Computed values

Within r²SCAN, a Ga atom (bonded to 4 O; 4.00 Å from the defect) at an O vacancy (charge 0; the missing O was bonded to 3 In; nearest metals In at 1.8 Å, In at 1.9 Å, In at 2.3 Å, Ga at 3.2 Å and Zn at 3.6 Å) in low-density amorphous InGaZnO<sub>4</sub> (4.75 g/cm³) (remark: such values missed their lab check; a learned potential made the glass) is found to have a quadrupole coupling C_Q of ⁷¹Ga of 11.2 MHz and a field-gradient asymmetry η of 0.60.